We ran GGA-PBEsol on a Pd_Au center in CaY₂Au₂CuIn₃ (Cm, no. 8) (site fraction 1/6) and found that its substitution energy E_sub is 0.01 eV. We ran r²SCAN on a Zr_Ga center in spinel ZnGa₂O₄ (site fraction 1/8) and found that its substitution energy E_sub is -1.45 eV.